Relaxed structures from a DFT study of Zn at the Σ3 (111)[1-10] symmetric tilt grain boundary in fcc Ir

They can include metastable forms and reference structures, such as a clean host or a free molecule. Learned potentials proposed many of the starting structures, and made any amorphous part.

A periodic cell (143 Ir and 1 Zn atoms), relaxed in r2SCAN with the first 12 atoms held:
144
Lattice="8.1564 -4.7091 0 8.1564 4.7091 0 0 0 26.646" pbc="T T T"
Ir 6.118 -3.532 0
Ir 8.836 -3.532 0
Ir 2.04 -1.177 0
Ir 4.758 -1.177 0
Ir 7.477 -1.177 0
Ir 10.196 -1.177 0
Ir 12.914 -1.177 0
Ir 3.399 1.177 0
Ir 6.117 1.177 0
Ir 8.836 1.177 0
Ir 11.555 1.177 0
Ir 7.477 3.532 0
Ir 7.478 -4.316 2.229
Ir 3.399 -1.963 2.231
Ir 6.118 -1.963 2.23
Ir 8.836 -1.964 2.229
Ir 11.556 -1.962 2.231
Ir 2.039 0.393 2.228
Ir 4.758 0.392 2.232
Ir 7.477 0.392 2.231
Ir 10.196 0.392 2.231
Ir 12.915 0.392 2.231
Ir 6.118 2.747 2.231
Ir 8.836 2.747 2.23
Ir 4.758 -2.746 4.439
Ir 7.477 -2.747 4.44
Ir 10.195 -2.748 4.439
Ir 0.68 -0.392 4.439
Ir 3.4 -0.393 4.441
Ir 6.116 -0.393 4.439
Ir 8.836 -0.391 4.441
Ir 11.555 -0.393 4.439
Ir 14.272 -0.394 4.441
Ir 4.758 1.963 4.439
Ir 7.477 1.962 4.439
Ir 10.195 1.962 4.439
Ir 6.118 -3.533 6.66
Ir 8.837 -3.533 6.667
Ir 2.039 -1.177 6.66
Ir 4.762 -1.18 6.672
Ir 7.478 -1.178 6.66
Ir 10.195 -1.178 6.66
Ir 12.911 -1.18 6.671
Ir 3.398 1.177 6.66
Ir 6.118 1.177 6.661
Ir 8.836 1.181 6.671
Ir 11.555 1.176 6.661
Ir 7.477 3.532 6.66
Ir 7.479 -4.316 8.889
Ir 6.114 -1.961 8.879
Ir 8.836 -1.965 8.889
Ir 11.56 -1.96 8.88
Ir 2.039 0.392 8.889
Ir 4.756 0.395 8.888
Ir 7.475 0.388 8.888
Ir 10.199 0.388 8.888
Ir 12.917 0.395 8.888
Ir 6.123 2.746 8.888
Ir 8.836 2.74 8.88
Ir 11.551 2.747 8.888
Ir 4.76 -2.745 11.096
Ir 7.477 -2.748 11.099
Ir 10.196 -2.747 11.097
Ir 3.388 -0.387 11.101
Ir 6.116 -0.396 11.096
Ir 8.836 -0.405 11.101
Ir 11.556 -0.396 11.096
Ir 14.284 -0.387 11.101
Ir 4.755 1.965 11.097
Ir 7.48 1.963 11.096
Ir 10.191 1.962 11.097
Ir 8.835 4.316 11.097
Zn 8.838 -3.533 13.323
Ir 2.048 -1.178 13.323
Ir 4.759 -1.178 13.322
Ir 7.483 -1.173 13.322
Ir 10.193 -1.169 13.322
Ir 12.915 -1.178 13.322
Ir 3.403 1.169 13.323
Ir 6.119 1.176 13.322
Ir 8.837 1.176 13.322
Ir 11.556 1.175 13.322
Ir 14.272 1.169 13.322
Ir 7.468 3.529 13.322
Ir 4.761 -2.745 15.549
Ir 7.477 -2.748 15.547
Ir 10.196 -2.747 15.547
Ir 3.389 -0.387 15.543
Ir 6.117 -0.397 15.549
Ir 8.837 -0.406 15.543
Ir 11.556 -0.397 15.549
Ir 14.285 -0.388 15.543
Ir 4.756 1.964 15.548
Ir 7.481 1.962 15.549
Ir 10.193 1.962 15.548
Ir 8.836 4.315 15.547
Ir 7.477 -4.317 17.757
Ir 6.113 -1.96 17.766
Ir 8.836 -1.964 17.757
Ir 11.56 -1.96 17.765
Ir 2.038 0.393 17.756
Ir 4.755 0.396 17.758
Ir 7.474 0.388 17.758
Ir 10.197 0.388 17.758
Ir 12.916 0.396 17.758
Ir 6.122 2.747 17.758
Ir 8.837 2.741 17.766
Ir 11.55 2.747 17.758
Ir 6.118 -3.533 19.986
Ir 8.836 -3.532 19.978
Ir 2.04 -1.177 19.985
Ir 4.762 -1.18 19.973
Ir 7.478 -1.178 19.986
Ir 10.195 -1.178 19.986
Ir 12.911 -1.18 19.974
Ir 3.398 1.176 19.985
Ir 6.118 1.177 19.984
Ir 8.837 1.181 19.974
Ir 11.555 1.176 19.984
Ir 7.477 3.532 19.986
Ir 4.758 -2.747 22.206
Ir 7.478 -2.748 22.206
Ir 10.195 -2.748 22.206
Ir 0.68 -0.392 22.206
Ir 3.4 -0.394 22.204
Ir 6.117 -0.393 22.206
Ir 8.837 -0.391 22.205
Ir 11.556 -0.393 22.206
Ir 14.273 -0.394 22.205
Ir 4.758 1.962 22.206
Ir 7.478 1.961 22.206
Ir 10.195 1.961 22.206
Ir 7.477 -4.316 24.417
Ir 3.398 -1.962 24.415
Ir 6.117 -1.962 24.415
Ir 8.835 -1.963 24.417
Ir 11.554 -1.962 24.416
Ir 2.038 0.393 24.417
Ir 4.757 0.393 24.415
Ir 7.476 0.393 24.415
Ir 10.195 0.392 24.415
Ir 12.914 0.393 24.415
Ir 6.117 2.747 24.415
Ir 8.835 2.747 24.416

A periodic cell (143 Ir and 1 Zn atoms), relaxed in r2SCAN with the first 12 atoms held:
144
Lattice="8.1564 -4.7091 0 8.1564 4.7091 0 0 0 26.646" pbc="T T T"
Ir 6.118 -3.532 0
Ir 8.836 -3.532 0
Ir 2.04 -1.177 0
Ir 4.758 -1.177 0
Ir 7.477 -1.177 0
Ir 10.196 -1.177 0
Ir 12.914 -1.177 0
Ir 3.399 1.177 0
Ir 6.117 1.177 0
Ir 8.836 1.177 0
Ir 11.555 1.177 0
Ir 7.477 3.532 0
Ir 6.118 -1.962 2.229
Ir 8.838 -1.963 2.23
Ir 11.556 -1.963 2.23
Ir 2.04 0.392 2.23
Ir 4.761 0.391 2.231
Ir 7.477 0.392 2.23
Ir 10.197 0.394 2.231
Ir 12.916 0.392 2.23
Ir 15.633 0.391 2.231
Ir 6.119 2.747 2.229
Ir 8.837 2.746 2.229
Ir 11.556 2.745 2.229
Ir 4.758 -2.747 4.438
Ir 7.477 -2.748 4.435
Ir 10.196 -2.747 4.441
Ir 3.4 -0.393 4.435
Ir 6.123 -0.396 4.448
Ir 8.837 -0.392 4.435
Ir 11.555 -0.391 4.434
Ir 14.269 -0.395 4.447
Ir 4.759 1.961 4.435
Ir 7.477 1.962 4.438
Ir 10.196 1.967 4.447
Ir 8.835 4.316 4.434
Ir 6.122 -3.529 6.663
Ir 8.839 -3.532 6.661
Ir 4.754 -1.177 6.663
Ir 7.476 -1.177 6.657
Ir 10.197 -1.18 6.661
Ir 12.918 -1.177 6.657
Ir 3.398 1.178 6.661
Ir 6.115 1.181 6.663
Ir 8.836 1.172 6.663
Ir 11.558 1.172 6.663
Ir 7.483 3.532 6.663
Ir 10.197 3.529 6.657
Ir 7.488 -4.313 8.894
Ir 6.119 -1.959 8.887
Ir 8.835 -1.962 8.877
Ir 11.56 -1.961 8.875
Ir 2.041 0.387 8.875
Ir 4.751 0.396 8.894
Ir 7.476 0.389 8.887
Ir 10.198 0.381 8.894
Ir 12.918 0.39 8.887
Ir 6.12 2.749 8.887
Ir 8.84 2.745 8.887
Ir 11.555 2.744 8.887
Ir 7.486 -2.748 11.094
Zn 10.198 -2.748 11.1
Ir 0.685 -0.389 11.095
Ir 3.397 -0.388 11.094
Ir 6.12 -0.394 11.095
Ir 8.842 -0.4 11.094
Ir 11.555 -0.399 11.095
Ir 14.275 -0.393 11.095
Ir 4.753 1.962 11.094
Ir 7.479 1.962 11.092
Ir 10.197 1.961 11.096
Ir 12.916 1.96 11.092
Ir 6.121 -3.535 13.321
Ir 8.835 -3.535 13.326
Ir 2.042 -1.171 13.314
Ir 4.762 -1.177 13.321
Ir 7.487 -1.183 13.314
Ir 10.198 -1.175 13.326
Ir 12.91 -1.183 13.314
Ir 3.404 1.174 13.325
Ir 6.119 1.174 13.321
Ir 8.84 1.175 13.321
Ir 11.556 1.175 13.321
Ir 7.479 3.532 13.321
Ir 4.759 -2.748 15.55
Ir 10.197 -2.748 15.527
Ir 7.477 -2.746 15.551
Ir 3.399 -0.395 15.552
Ir 6.12 -0.394 15.553
Ir 8.836 -0.393 15.551
Ir 11.559 -0.393 15.551
Ir 14.275 -0.394 15.552
Ir 4.76 1.963 15.552
Ir 7.478 1.962 15.55
Ir 10.197 1.962 15.552
Ir 8.838 4.314 15.55
Ir 7.478 -4.317 17.761
Ir 3.399 -1.962 17.758
Ir 6.119 -1.963 17.758
Ir 8.839 -1.964 17.759
Ir 11.554 -1.964 17.759
Ir 2.04 0.394 17.759
Ir 4.758 0.392 17.761
Ir 7.479 0.391 17.758
Ir 10.196 0.392 17.761
Ir 12.914 0.391 17.758
Ir 6.117 2.746 17.758
Ir 8.837 2.748 17.758
Ir 6.118 -3.533 19.983
Ir 8.837 -3.532 19.983
Ir 2.04 -1.178 19.983
Ir 4.759 -1.179 19.983
Ir 7.478 -1.178 19.983
Ir 10.197 -1.178 19.983
Ir 12.916 -1.178 19.983
Ir 3.4 1.177 19.983
Ir 6.119 1.177 19.983
Ir 8.837 1.177 19.983
Ir 11.557 1.177 19.983
Ir 7.478 3.53 19.983
Ir 4.759 -2.748 22.206
Ir 7.479 -2.747 22.207
Ir 10.197 -2.748 22.206
Ir 0.681 -0.393 22.207
Ir 3.399 -0.392 22.207
Ir 6.118 -0.393 22.205
Ir 8.837 -0.394 22.207
Ir 11.556 -0.393 22.207
Ir 14.274 -0.393 22.205
Ir 4.758 1.962 22.207
Ir 7.478 1.962 22.206
Ir 10.197 1.962 22.205
Ir 7.476 -4.317 24.416
Ir 3.398 -1.962 24.416
Ir 6.117 -1.962 24.415
Ir 8.836 -1.962 24.416
Ir 11.554 -1.962 24.416
Ir 2.039 0.393 24.416
Ir 4.757 0.393 24.416
Ir 7.476 0.393 24.415
Ir 10.195 0.393 24.416
Ir 12.914 0.393 24.416
Ir 6.117 2.748 24.416
Ir 8.835 2.747 24.416

A slab (143 Ir and 1 Zn atoms), relaxed in r2SCAN with the first 12 atoms held:
144
Lattice="8.1564 -4.7091 0 8.1564 4.7091 0 0 0 37.32" pbc="T T F"
Ir 6.118 -3.532 19.77
Ir 8.836 -3.532 19.77
Ir 2.04 -1.178 19.77
Ir 4.759 -1.178 19.77
Ir 7.477 -1.178 19.77
Ir 10.196 -1.178 19.77
Ir 12.915 -1.178 19.77
Ir 3.399 1.177 19.77
Ir 6.118 1.177 19.77
Ir 8.837 1.177 19.77
Ir 11.556 1.177 19.77
Ir 7.477 3.531 19.77
Zn 8.835 -3.531 6.243
Ir 4.762 -1.18 6.504
Ir 7.474 -1.162 6.51
Ir 10.197 -1.163 6.509
Ir 12.909 -1.18 6.503
Ir 3.412 1.174 6.51
Ir 6.115 1.177 6.502
Ir 8.836 1.183 6.503
Ir 11.553 1.179 6.502
Ir 14.259 1.173 6.51
Ir 7.465 3.523 6.51
Ir 10.205 3.522 6.51
Ir 7.491 -2.755 8.668
Ir 10.179 -2.756 8.668
Ir 4.76 -2.739 8.681
Ir 0.679 -0.374 8.668
Ir 3.387 -0.386 8.665
Ir 6.111 -0.399 8.681
Ir 8.836 -0.405 8.664
Ir 11.561 -0.399 8.681
Ir 14.284 -0.386 8.664
Ir 4.755 1.972 8.681
Ir 7.485 1.96 8.681
Ir 10.186 1.96 8.681
Ir 7.476 -4.317 10.878
Ir 6.113 -1.96 10.891
Ir 8.836 -1.962 10.878
Ir 11.559 -1.96 10.89
Ir 2.038 0.393 10.879
Ir 4.755 0.399 10.878
Ir 7.472 0.387 10.879
Ir 10.199 0.387 10.879
Ir 12.916 0.399 10.879
Ir 6.123 2.746 10.879
Ir 8.836 2.742 10.89
Ir 11.548 2.746 10.878
Ir 8.837 -3.532 13.103
Ir 2.04 -1.177 13.111
Ir 4.763 -1.18 13.1
Ir 7.479 -1.178 13.111
Ir 10.194 -1.178 13.111
Ir 12.91 -1.181 13.099
Ir 3.399 1.176 13.111
Ir 6.118 1.177 13.113
Ir 8.837 1.182 13.099
Ir 11.556 1.176 13.113
Ir 14.275 1.175 13.111
Ir 7.476 3.533 13.111
Ir 4.757 -2.746 15.332
Ir 7.478 -2.748 15.333
Ir 10.194 -2.748 15.333
Ir 0.679 -0.391 15.333
Ir 3.399 -0.393 15.33
Ir 6.116 -0.392 15.332
Ir 8.836 -0.39 15.33
Ir 11.555 -0.393 15.332
Ir 14.272 -0.393 15.33
Ir 4.757 1.963 15.332
Ir 7.477 1.962 15.332
Ir 10.195 1.962 15.332
Ir 7.477 -4.316 17.544
Ir 3.398 -1.962 17.541
Ir 6.117 -1.962 17.541
Ir 8.836 -1.963 17.544
Ir 11.555 -1.962 17.541
Ir 2.038 0.393 17.544
Ir 4.758 0.393 17.541
Ir 7.477 0.392 17.541
Ir 10.195 0.392 17.541
Ir 12.914 0.393 17.54
Ir 6.117 2.747 17.541
Ir 8.836 2.747 17.541
Ir 7.475 -4.316 22.001
Ir 3.397 -1.961 22.001
Ir 6.115 -1.961 22.002
Ir 8.834 -1.961 22.001
Ir 11.553 -1.961 22.002
Ir 2.037 0.394 22.001
Ir 4.756 0.394 22.001
Ir 7.475 0.393 22.001
Ir 10.194 0.393 22.001
Ir 12.912 0.394 22.001
Ir 6.116 2.748 22.002
Ir 8.834 2.748 22.002
Ir 4.757 -2.746 24.211
Ir 7.475 -2.746 24.211
Ir 10.194 -2.746 24.211
Ir 0.678 -0.391 24.211
Ir 3.397 -0.392 24.211
Ir 6.116 -0.392 24.211
Ir 8.835 -0.392 24.211
Ir 11.553 -0.392 24.211
Ir 14.272 -0.392 24.211
Ir 4.756 1.963 24.211
Ir 7.475 1.963 24.211
Ir 10.194 1.963 24.211
Ir 6.118 -3.532 26.442
Ir 8.836 -3.532 26.441
Ir 2.039 -1.177 26.442
Ir 4.758 -1.177 26.442
Ir 7.477 -1.177 26.442
Ir 10.196 -1.177 26.442
Ir 12.915 -1.177 26.442
Ir 3.399 1.177 26.442
Ir 6.118 1.177 26.442
Ir 8.836 1.177 26.442
Ir 11.555 1.177 26.442
Ir 7.477 3.532 26.442
Ir 7.476 -4.316 28.649
Ir 3.398 -1.961 28.649
Ir 6.117 -1.961 28.649
Ir 8.835 -1.961 28.649
Ir 11.554 -1.962 28.649
Ir 2.038 0.393 28.648
Ir 4.757 0.393 28.649
Ir 7.476 0.393 28.649
Ir 10.195 0.393 28.649
Ir 12.914 0.393 28.649
Ir 6.116 2.748 28.649
Ir 8.835 2.748 28.649
Ir 4.757 -2.746 30.82
Ir 7.476 -2.746 30.82
Ir 10.195 -2.747 30.82
Ir 0.679 -0.392 30.82
Ir 3.398 -0.392 30.82
Ir 6.117 -0.392 30.82
Ir 8.836 -0.392 30.82
Ir 11.554 -0.392 30.82
Ir 14.273 -0.392 30.82
Ir 4.757 1.963 30.82
Ir 7.476 1.963 30.82
Ir 10.195 1.963 30.82

A slab (143 Ir and 1 Zn atoms), relaxed in r2SCAN with the first 12 atoms held:
144
Lattice="8.1564 -4.7091 0 8.1564 4.7091 0 0 0 37.32" pbc="T T F"
Ir 6.118 -3.532 19.77
Ir 8.836 -3.532 19.77
Ir 2.04 -1.178 19.77
Ir 4.759 -1.178 19.77
Ir 7.477 -1.178 19.77
Ir 10.196 -1.178 19.77
Ir 12.915 -1.178 19.77
Ir 3.399 1.177 19.77
Ir 6.118 1.177 19.77
Ir 8.837 1.177 19.77
Ir 11.556 1.177 19.77
Ir 7.477 3.531 19.77
Ir 6.117 -3.532 6.503
Ir 8.836 -3.532 6.503
Ir 2.039 -1.178 6.503
Ir 4.758 -1.177 6.503
Ir 7.476 -1.177 6.503
Ir 10.195 -1.177 6.503
Ir 12.914 -1.177 6.503
Ir 3.398 1.177 6.503
Ir 6.117 1.177 6.503
Ir 8.836 1.177 6.503
Ir 11.555 1.177 6.503
Ir 7.476 3.532 6.503
Ir 4.758 -2.747 8.673
Ir 7.476 -2.747 8.673
Ir 10.195 -2.747 8.673
Ir 0.679 -0.392 8.673
Ir 3.398 -0.392 8.673
Ir 6.117 -0.392 8.673
Ir 8.836 -0.392 8.673
Ir 11.555 -0.392 8.673
Ir 14.273 -0.392 8.673
Ir 4.758 1.962 8.673
Ir 7.476 1.962 8.673
Ir 10.195 1.962 8.673
Ir 7.477 -4.317 10.88
Ir 3.399 -1.962 10.88
Ir 6.118 -1.963 10.88
Ir 8.836 -1.962 10.88
Ir 11.555 -1.962 10.88
Ir 2.039 0.392 10.88
Ir 4.758 0.392 10.88
Ir 7.477 0.392 10.879
Ir 10.196 0.392 10.88
Ir 12.915 0.392 10.879
Ir 6.117 2.747 10.88
Ir 8.836 2.747 10.88
Ir 6.118 -3.532 13.108
Ir 8.837 -3.532 13.108
Ir 2.04 -1.178 13.108
Ir 4.758 -1.178 13.108
Ir 7.477 -1.178 13.108
Ir 10.196 -1.178 13.108
Ir 12.915 -1.178 13.109
Ir 3.399 1.177 13.108
Ir 6.118 1.177 13.108
Ir 8.837 1.177 13.109
Ir 11.556 1.177 13.108
Ir 7.478 3.531 13.108
Ir 4.758 -2.747 15.332
Ir 7.476 -2.747 15.332
Ir 10.195 -2.747 15.332
Ir 0.679 -0.392 15.332
Ir 3.398 -0.392 15.332
Ir 6.117 -0.393 15.332
Ir 8.836 -0.392 15.332
Ir 11.555 -0.392 15.332
Ir 14.273 -0.393 15.332
Ir 4.758 1.962 15.332
Ir 7.476 1.962 15.332
Ir 10.195 1.962 15.332
Ir 7.476 -4.316 17.541
Ir 3.398 -1.963 17.541
Ir 6.117 -1.962 17.543
Ir 8.835 -1.962 17.541
Ir 11.555 -1.962 17.541
Ir 2.039 0.392 17.541
Ir 4.758 0.393 17.541
Ir 7.477 0.392 17.543
Ir 10.195 0.392 17.543
Ir 12.914 0.392 17.543
Ir 6.117 2.747 17.543
Ir 8.836 2.746 17.541
Ir 3.398 -1.961 21.996
Ir 6.119 -1.963 22.009
Ir 8.835 -1.96 21.997
Ir 11.551 -1.96 21.996
Ir 2.037 0.394 22.004
Ir 4.756 0.392 21.996
Ir 7.474 0.394 22.001
Ir 10.193 0.399 22.009
Ir 12.912 0.393 22.001
Ir 15.63 0.392 21.997
Ir 6.11 2.745 22.009
Ir 8.832 2.749 21.996
Ir 7.474 -2.746 24.206
Ir 10.193 -2.748 24.21
Ir 0.679 -0.39 24.21
Ir 3.394 -0.39 24.211
Ir 6.113 -0.389 24.211
Ir 8.833 -0.394 24.211
Ir 11.553 -0.395 24.21
Ir 14.274 -0.389 24.211
Ir 4.757 1.964 24.206
Ir 7.478 1.964 24.21
Ir 10.194 1.962 24.206
Ir 12.908 1.964 24.211
Ir 8.828 -3.528 26.43
Ir 4.745 -1.171 26.447
Ir 7.474 -1.175 26.444
Ir 10.194 -1.191 26.446
Ir 12.914 -1.175 26.444
Ir 3.405 1.183 26.43
Ir 6.119 1.178 26.444
Ir 8.834 1.176 26.444
Ir 11.555 1.175 26.444
Ir 14.27 1.178 26.444
Ir 7.487 3.539 26.446
Ir 10.193 3.523 26.43
Ir 7.485 -4.314 28.65
Ir 3.39 -1.953 28.65
Ir 6.112 -1.959 28.644
Ir 8.838 -1.971 28.65
Zn 2.038 0.393 28.628
Ir 4.745 0.395 28.65
Ir 7.476 0.394 28.645
Ir 10.193 0.389 28.643
Ir 12.912 0.393 28.645
Ir 6.118 2.75 28.643
Ir 11.549 -1.97 28.652
Ir 8.84 2.756 28.652
Ir 7.487 -2.753 30.806
Ir 10.193 -2.762 30.806
Ir 0.691 -0.383 30.806
Ir 3.383 -0.384 30.807
Ir 6.115 -0.387 30.809
Ir 8.83 -0.394 30.811
Ir 11.556 -0.392 30.81
Ir 14.271 -0.387 30.811
Ir 4.743 1.955 30.805
Ir 7.477 1.961 30.81
Ir 10.194 1.978 30.805
Ir 12.909 1.961 30.809

A slab (144 Ir and 1 Zn atoms), relaxed in r2SCAN with the first 12 atoms held:
145
Lattice="8.1564 -4.7091 0 8.1564 4.7091 0 0 0 37.32" pbc="T T F"
Ir 6.118 -3.532 19.77
Ir 8.836 -3.532 19.77
Ir 2.04 -1.178 19.77
Ir 4.759 -1.178 19.77
Ir 7.477 -1.178 19.77
Ir 10.196 -1.178 19.77
Ir 12.915 -1.178 19.77
Ir 3.399 1.177 19.77
Ir 6.118 1.177 19.77
Ir 8.837 1.177 19.77
Ir 11.556 1.177 19.77
Ir 7.477 3.531 19.77
Ir 6.118 -3.532 6.502
Ir 8.837 -3.532 6.502
Ir 2.04 -1.178 6.502
Ir 4.759 -1.178 6.502
Ir 7.477 -1.178 6.502
Ir 10.196 -1.178 6.502
Ir 12.915 -1.178 6.502
Ir 3.399 1.177 6.502
Ir 6.118 1.177 6.502
Ir 8.837 1.177 6.502
Ir 11.556 1.177 6.502
Ir 7.477 3.531 6.502
Ir 4.758 -2.747 8.673
Ir 7.477 -2.747 8.673
Ir 10.196 -2.747 8.672
Ir 0.68 -0.393 8.672
Ir 3.399 -0.393 8.673
Ir 6.118 -0.393 8.673
Ir 8.836 -0.393 8.673
Ir 11.555 -0.393 8.673
Ir 14.274 -0.393 8.673
Ir 4.758 1.962 8.673
Ir 7.477 1.962 8.673
Ir 10.196 1.962 8.673
Ir 7.478 -4.318 10.88
Ir 3.4 -1.963 10.88
Ir 6.119 -1.963 10.88
Ir 8.837 -1.963 10.88
Ir 11.556 -1.963 10.88
Ir 2.04 0.392 10.88
Ir 4.759 0.392 10.88
Ir 7.478 0.392 10.88
Ir 10.197 0.392 10.88
Ir 12.915 0.392 10.88
Ir 6.118 2.746 10.88
Ir 8.837 2.746 10.88
Ir 6.119 -3.533 13.108
Ir 8.837 -3.533 13.108
Ir 2.04 -1.178 13.108
Ir 4.759 -1.178 13.108
Ir 7.478 -1.178 13.108
Ir 10.197 -1.178 13.108
Ir 12.916 -1.178 13.108
Ir 3.4 1.177 13.108
Ir 6.119 1.176 13.108
Ir 8.837 1.176 13.108
Ir 11.556 1.176 13.108
Ir 7.478 3.531 13.108
Ir 4.758 -2.747 15.331
Ir 7.477 -2.747 15.332
Ir 10.196 -2.748 15.332
Ir 0.68 -0.393 15.332
Ir 3.398 -0.393 15.331
Ir 6.117 -0.393 15.331
Ir 8.836 -0.393 15.332
Ir 11.555 -0.393 15.332
Ir 14.274 -0.393 15.332
Ir 4.758 1.962 15.332
Ir 7.477 1.962 15.332
Ir 10.196 1.962 15.332
Ir 7.477 -4.317 17.542
Ir 3.399 -1.962 17.542
Ir 6.117 -1.962 17.542
Ir 8.836 -1.962 17.542
Ir 11.555 -1.962 17.542
Ir 2.039 0.392 17.54
Ir 4.758 0.392 17.542
Ir 7.477 0.392 17.542
Ir 10.196 0.392 17.542
Ir 12.914 0.392 17.542
Ir 6.117 2.747 17.542
Ir 8.836 2.747 17.542
Ir 3.397 -1.962 22.002
Ir 6.115 -1.961 22.002
Ir 8.833 -1.959 22.002
Ir 11.552 -1.959 22.002
Ir 2.036 0.394 21.999
Ir 4.756 0.393 22.002
Ir 7.474 0.394 22.001
Ir 10.193 0.395 22.002
Ir 12.911 0.394 22.002
Ir 15.629 0.393 22.002
Ir 6.114 2.748 22.002
Ir 8.832 2.748 22.002
Ir 4.755 -2.746 24.212
Ir 7.477 -2.748 24.21
Ir 10.193 -2.748 24.209
Ir 0.679 -0.39 24.209
Ir 3.394 -0.39 24.209
Ir 6.114 -0.391 24.212
Ir 8.834 -0.392 24.212
Ir 11.552 -0.392 24.212
Ir 14.271 -0.391 24.212
Ir 4.752 1.962 24.211
Ir 7.474 1.963 24.212
Ir 10.193 1.967 24.211
Ir 6.112 -3.53 26.438
Ir 8.833 -3.531 26.442
Ir 4.757 -1.177 26.443
Ir 7.472 -1.175 26.438
Ir 10.194 -1.176 26.444
Ir 12.916 -1.174 26.438
Ir 3.399 1.178 26.442
Ir 6.12 1.18 26.437
Ir 8.834 1.174 26.438
Ir 11.554 1.173 26.437
Ir 7.474 3.532 26.444
Ir 10.194 3.53 26.442
Ir 7.482 -4.313 28.647
Ir 3.389 -1.955 28.648
Ir 6.117 -1.962 28.648
Ir 8.835 -1.97 28.647
Ir 11.549 -1.969 28.648
Ir 4.746 0.397 28.648
Ir 7.474 0.394 28.65
Ir 10.193 0.396 28.649
Ir 12.911 0.394 28.65
Ir 6.112 2.747 28.649
Ir 8.839 2.755 28.648
Ir 2.036 0.394 28.67
Ir 7.463 -2.739 30.816
Ir 10.192 -2.672 30.847
Ir 3.459 -0.428 30.846
Ir 6.125 -0.385 30.819
Ir 8.822 -0.385 30.819
Ir 11.564 -0.385 30.819
Ir 14.26 -0.385 30.819
Ir 4.765 1.97 30.816
Ir 7.475 1.951 30.819
Ir 10.192 1.951 30.816
Ir 12.912 1.951 30.819
Ir 8.769 4.281 30.847
Zn 2.037 0.393 32.751
